First-principles data

## barium orthogermanate (Pna21, No. 33)
r²SCAN results
formation energy: -2.72 eV per atom

## monoclinic gallia, no spin
r²SCAN results
density: 5.93 g/cm³
cohesive energy: 4.93 eV/atom
experimental value: Ga2O3 (C2/m): cohesive energy 4.94 eV per atom (heats of formation); Ga2O3 (β, C2/m): density 5.95 g/cm³

## AgCu16Hg8Si7Te24S8 (Cm, No. 8)
r2SCAN+rVV10 results
formation energy: -0.17 eV per atom

## Sr(SH)Br (P63mc, No. 186)
r2SCAN+rVV10 results
volume: 25.9 Å³ per atom

## Al3BC (P63cm, No. 185)
HSE06 results
computed least direct gap: 1.98 eV

## Cu7Ge (P21/m, No. 11)
r²SCAN results
bulk modulus: 154 GPa

## Cu2MgGeTe4 (I-42m, No. 121)
r2SCAN+rVV10 results
binding energy of a hydrogen-like donor: 21.3 meV
orbital radius of a hydrogen-like donor: 24.3 Å
static permittivity that screens a point charge: 13.9

## Fe3Al2Si4 (Cmcm, No. 63)
r²SCAN results
mean energy of a set of vacancies: 1.32 eV